First-principles data

With DFT-r2SCAN, we obtain for a (100)-oriented monoclinic Ir2Y5O12 surface [C2/m] (outermost layer 2 Y, subsurface 2 O) a sphere-integrated magnetic moment of the topmost iridium atoms of 0.57 μB.
With DFT-r2SCAN, we obtain for a (10-10)-oriented trigonal NiBiTeO6 surface [P-31c] (outermost layer Ni (out of NiTe), subsurface 2 O, 2 O, Te (out of NiTe) and Bi2O4) a sphere-integrated magnetic moment of the topmost nickel atoms of 0.80 μB.
Calculations on a (001)-oriented orthorhombic TiOBr surface [Pmmn] (outermost layer Br, subsurface Ti) with r²SCAN+U+rVV10 yield a sphere-integrated magnetic moment of the topmost titanium atoms of 0.68 μB.
With DFT-r2SCAN, we obtain for a (011)-oriented α-Nb2CuO6 surface (outermost layer O, subsurface O, Nb, O, NbO, 2 O, O and Nb) a sphere-integrated magnetic moment of the topmost copper atoms of 0.65 μB.
Calculations on the (10-11) surface of Ba4IrO6 [R-3c] (ending in half a plane of O over half a plane of Ir, half a plane of O and Ba) with DFT-r2SCAN yield a sphere-integrated magnetic moment of the topmost iridium atoms of 0.69 μB.
With r²SCAN+U, we obtain for the (1-11) surface of MnSnF4 [P-1] (ending in F over F and F) a sphere-integrated magnetic moment of the topmost manganese atoms of 4.14 μB.
Calculations on a (010)-oriented orthorhombic Os2CeB2 surface [Fddd] (outermost layer B, subsurface CeOs2) with DFT-r2SCAN yield a sphere-integrated magnetic moment of the topmost cerium atoms of 0.98 μB.
With DFT-r2SCAN, we obtain for a (110)-oriented tetragonal Pt5Co4 surface [I4/mmm] (outermost layer Co, subsurface 2 Pt) a sphere-integrated magnetic moment of the topmost cobalt atoms of 2.26 μB and a sphere-integrated magnetic moment of the topmost platinum atoms of 0.37 μB.
With r²SCAN+U+rVV10, we obtain for the (001) surface of NiSb2F12 [P-1] (ending in F over F, F and Sb) a sphere-integrated magnetic moment of the topmost nickel atoms of 1.77 μB.
Calculations on the (100) surface of orthorhombic CaVO3 [Pnma] (ending in 2 O over Ca) with DFT-r2SCAN yield a sphere-integrated magnetic moment of the topmost vanadium atoms of 0.36 μB.
Calculations on a (001)-oriented tetragonal Fe2DyGe2 surface [I4/mmm] (outermost layer half a plane of Dy, subsurface Ge) with DFT-r2SCAN (remark: 4f moments left out) yield a sphere-integrated magnetic moment of the topmost iron atoms of 2.75 μB.
With DFT-r2SCAN, we obtain for a (0001)-oriented trigonal Ir2Ba4O9 surface [P-3m1] (outermost layer half a plane of Ba, subsurface BaO3) a sphere-integrated magnetic moment of the topmost iridium atoms of 0.76 μB.
With DFT-r2SCAN, we obtain for the (101) surface of Ba2ReO5 [Pnma] (ending in 2 O over Ba) a sphere-integrated magnetic moment of the topmost rhenium atoms of 0.06 μB.
With DFT-r2SCAN, we obtain for the (10-10) surface of TiNb4S8 [P63/mmc] (ending in half a plane of Nb over 2 S, 2 S, TiNb2, 2 S, 2 S, 2 Nb and 2 S) a sphere-integrated magnetic moment of the topmost titanium atoms of 0.12 μB.
With DFT-r2SCAN, we obtain for a (10-10)-oriented hexagonal AuEuAs surface [P63/mmc] (outermost layer half a plane of Eu, subsurface AuAs) a sphere-integrated magnetic moment of the topmost europium atoms of 6.86 μB.
With DFT-r2SCAN, we obtain for a (11-2)-oriented triclinic V4La11O26 surface [P-1] (outermost layer O (out of 6 O), subsurface 5 O (out of 6 O) and 2 O) a sphere-integrated magnetic moment of the topmost vanadium atoms of 0.00 μB.
With r²SCAN+U, we obtain for a (001)-oriented monoclinic MnHP2O7 surface [P21/c] (outermost layer Mn, subsurface HO4) a sphere-integrated magnetic moment of the topmost manganese atoms of 3.23 μB.
Calculations on a (10-11)-oriented rhombohedral YbRbO2 surface [R-3m] (outermost layer half a plane of Rb, subsurface O) with DFT-r2SCAN yield a sphere-integrated magnetic moment of the topmost ytterbium atoms of 0.88 μB.
Calculations on a (100)-oriented orthorhombic IrGd3 surface [Pnma] (outermost layer 2 Gd, subsurface Ir) with DFT-r2SCAN yield a sphere-integrated magnetic moment of the topmost gadolinium atoms of 7.22 μB.
Calculations on the (100) surface of Ba2Ir3O9 [I23] (ending in half a plane of Ba over half a plane of O, half a plane of O, half a plane of Ba and IrO2) with DFT-r2SCAN yield a sphere-integrated magnetic moment of the topmost iridium atoms of 0.17 μB.
With r²SCAN+U+rVV10, we obtain for the (011) surface of MnSb2F12 [P-1] (ending in F over F and F) a sphere-integrated magnetic moment of the topmost manganese atoms of 4.23 μB.
Calculations on a (131)-oriented orthorhombic Ni5Mn surface [Cmmm] (outermost layer Ni5Mn, subsurface Ni5Mn) with DFT-r2SCAN yield a sphere-integrated magnetic moment of the topmost nickel atoms of 0.81 μB and a sphere-integrated magnetic moment of the topmost manganese atoms of 3.83 μB.
With DFT-r2SCAN, we obtain for a (100)-oriented orthorhombic GdSi surface [Pnma] (outermost layer Gd, subsurface Si) a sphere-integrated magnetic moment of the topmost gadolinium atoms of 7.20 μB.
Calculations on the (001) surface of YRuO4 [P21/c] (ending in O over Y) with DFT-r2SCAN yield a sphere-integrated magnetic moment of the topmost ruthenium atoms of 1.21 μB.
With DFT-r2SCAN, we obtain for a (110)-oriented marcasite CrSb2 surface (outermost layer Sb, subsurface Sb and 2 Cr) a sphere-integrated magnetic moment of the topmost chromium atoms of 3.32 μB.
Calculations on the (010) surface of NiV2O6 [P-1] (ending in 3 O over V) with r²SCAN+U yield a sphere-integrated magnetic moment of the topmost nickel atoms of 1.63 μB.
With r²SCAN+rVV10, we obtain for a (100)-oriented monoclinic CrAgP2S6 surface [P2/c] (outermost layer S, subsurface 2 S) a sphere-integrated magnetic moment of the topmost chromium atoms of 2.71 μB.
With DFT-r2SCAN, we obtain for a (110)-oriented cubic PtNi7 surface [Fm-3m] (outermost layer half a plane of Ni, subsurface Ni3Pt) a sphere-integrated magnetic moment of the topmost nickel atoms of 0.92 μB.
With r²SCAN+U, we obtain for a (111)-oriented orthorhombic MoTaO4 surface [Cmmm] (outermost layer 2 O, subsurface TaMo) a sphere-integrated magnetic moment of the topmost molybdenum atoms of 1.62 μB.
Calculations on the (10-1) surface of NaSr2OsO6 [P21/c] (ending in O over O and O) with DFT-r2SCAN yield a sphere-integrated magnetic moment of the topmost osmium atoms of 0.27 μB.
With r²SCAN+rVV10, we obtain for a (0001)-oriented hexagonal Ga2Fe2S5 surface [P63/mmc] (outermost layer S, subsurface Ga) a sphere-integrated magnetic moment of the topmost iron atoms of 3.28 μB.
With DFT-r2SCAN, we obtain for a (10-10)-oriented hexagonal FeSc6Sb2 surface [P-62m] (outermost layer Sc, subsurface Sb) a sphere-integrated magnetic moment of the topmost iron atoms of 2.33 μB.